Calculated properties

Task: estimate the HSE result for the Mn-N pair (Mn_Ga–N_i) in α-gallium nitride (charge -1, spin 2, about Cs symmetry, nucleus: Ga with 4 N at 1.92 to 1.96 Å, 3.07 Å from the atom with the most spin, mean of 2 alike) (remark: the isotropic part lacks core polarization).
Answer: isotropic hyperfine parameter a(⁶⁹Ga) 8.06 MHz and ⁶⁹Ga anisotropic hyperfine parameter b (A∥ = a + 2b) 0.77 MHz